Simulation summary

compound; space group; case; theory; result
Sr2LaScO5; C2/m; -; r2SCAN meta-GGA; enthalpy of formation -3.4 eV per atom
LaMo2O6; #7; -; r2SCAN+U; theoretical energy gap 0.7 eV
Hg3Cd4Te6I2; P3m1; (11-20) surface; r2SCAN+rVV10; γ_surf 0.2 J/m2
Cs6Te2S; #162; -; r2SCAN+rVV10; net magnetization 0.0 μB per atom
CrSeI; I41md; -; r2SCAN+rVV10; "site magnetic moment (max.) 2.98 Bohr magnetons; magnetization 0.45 T; lowest energy among non-FM spin configurations, referenced to FM 22 meV per magnetic atom"
V2Ni3Si; P63/mmc; -; r2SCAN meta-GGA; "site magnetic moment (max.) 1.28 Bohr magnetons; magnetization 0.64 T; magnitude of the spin polarisation P at the Fermi energy 2 %; lowest energy among non-FM spin configurations, referenced to FM 9.9 meV per magnetic atom"
Li3Be2(PO4)F4; #82; (1 0 0) surface plane; r2SCAN meta-GGA; γ_surf 0.6 J/m2
BaMnSbSe4; #62; -; r2SCAN meta-GGA; "site magnetic moment (max.) 3.87 Bohr magnetons; magnetization 0.23 T; lowest energy among non-FM spin configurations, referenced to FM 7 meV per magnetic atom"
K3LuF6; P21/c; -; r2SCAN0; theoretical energy gap 9.6 eV
Nb3C2; Fddd; (102) surface; r2SCAN meta-GGA; γ_surf 2.5 J/m2
Co4Ni8CuZn3; #221; double counting: fixed, kelvin: 600; PBEsol+DMFT at 600 K with a fixed double counting; "spectral weight on magnetic ions normalised to the total at the poorer edge of the DMFT energy gap, assigned 0 if there is no gap or a broad band sets it 0.00 %; DMFT lasting moment m averaged over the Co sites 1.70 Bohr magnetons"
Pa2W3Si4; #14; -; r2SCAN meta-GGA; net magnetization 0.0 μB per atom